r2SCAN gives an O atom (bonded to 2 In and 1 Ga; 2.23 Å from the defect) at an O vacancy (charge +2; the missing O was bonded to 2 In, 1 Ga and 1 Zn; nearest metals Ga at 2.0 Å, Zn at 2.0 Å, In at 2.2 Å, In at 2.7 Å and In at 2.8 Å) in InGaZnO4 in a low-density amorphous state at 5.53 g/cm³ (remark: such values missed their lab check; a learned potential made the glass) a C_Q (e²qQ/h) of ¹⁷O of 6.78 MHz and an asymmetry parameter of the nuclear quadrupole interaction of 0.16.